First-principles data

## Sr2CrOsO6 (R-3), transition: Curie
r2SCAN+U fit to orders results
mean-field Curie temperature by the fit to orders: 827 K
Curie-Weiss temperature by the fit to orders: -1203 K
magnon bandwidth by the fit to orders: 167 meV

## CrNbVO6 (P42nm), transition: Curie
r2SCAN fit to orders, mean field results
mean-field Curie temperature by the fit to orders: 198 K

## Mn2VO6 (P42/mnm), transition: Curie
r2SCAN+U fit to orders results
mean-field Curie temperature by the fit to orders: 279 K
Curie-Weiss temperature by the fit to orders: 92 K
magnon bandwidth by the fit to orders: 289 meV
spin-wave stiffness by the fit to orders: 66 meV Å²

## Cs2Co2O5 (P63), transition: Curie
r2SCAN+U fit to orders, mean field results
mean-field Curie temperature by the fit to orders: 1939 K

## CrWF6 (R-3)
r2SCAN+rVV10 fit to orders, mean field results
mean-field Curie temperature by the fit to orders: 167 K

## NiFe4Ti3O12 (P1), transition: Curie
r2SCAN+U fit to orders results
mean-field Curie temperature by the fit to orders: 211 K
Curie-Weiss temperature by the fit to orders: 25 K

## V3O5F (Pm)
r2SCAN+U+rVV10 fit to orders, mean field results
mean-field Curie temperature by the fit to orders: 261 K

## Mn2CrF6 (C2/m), transition: Curie
r2SCAN+U fit to orders, mean field results
mean-field Curie temperature by the fit to orders: 34 K

## NaLiMnO3 (C2/m)
r2SCAN+U fit to orders, mean field results
mean-field Curie temperature by the fit to orders: 30 K

## Cr2Se2BrCl (P3m1), transition: Curie
r2SCAN+rVV10 fit to orders, mean field results
mean-field Curie temperature by the fit to orders: 563 K

## MnNbO4 (I41md), transition: Curie
r2SCAN fit to orders, mean field results
mean-field Curie temperature by the fit to orders: 157 K

## MnO(OH) (P21), transition: Curie
r2SCAN+U fit to orders, mean field results
mean-field Curie temperature by the fit to orders: 162 K

## ZnFe2O4 (R3m), transition: Curie
r2SCAN+U fit to orders, mean field results
mean-field Curie temperature by the fit to orders: 541 K

## γ-MnO2 (C2/m), transition: Curie
r2SCAN+U fit to orders, mean field results
mean-field Curie temperature by the fit to orders: 144 K

## KCo2F6 (F-43m), transition: Curie
r2SCAN+U fit to orders, mean field results
mean-field Curie temperature by the fit to orders: 430 K

## Rb8Mn4F19 (Pm-3m), transition: Curie
r2SCAN+U fit to orders results
mean-field Curie temperature by the fit to orders: 192 K
Curie-Weiss temperature by the fit to orders: -192 K
magnon bandwidth by the fit to orders: 35 meV
spin-wave stiffness by the fit to orders: 134 meV Å²